First-principles data

Compound; Symmetry; Case; Functional; Tc at 0.1 e/atom electron doping (r2SCAN) [K]; Superconducting critical temperature Tc at an electron doping of 0.1 per atom (anisotropic theory, r2SCAN) [K]; r2SCAN λep at 0.1 e⁻/atom doping; Allen-Dynes logarithmic average frequency ωln for n-type doping of 0.1 carriers per atom, calculated with r2SCAN [meV]
Cs2AuH2I; P4/mmm; carriers: electrons, per-atom: 0.1; r²SCAN; 0.0; 0.0; 0.23; 5.7
SrSnSeS2; Pnma; carriers: electrons, per-atom: 0.1; r²SCAN; 10.6; 11.3; 0.94; 14.5
Na2PdH6; Fm-3m; carriers: electrons, per-atom: 0.1; r²SCAN; 33.3; 39.6; 0.78; 69.5
Pb2HfO6; Pnnm; carriers: electrons, per-atom: 0.1; r²SCAN; 16.9; 16.1; 1.40; 11.8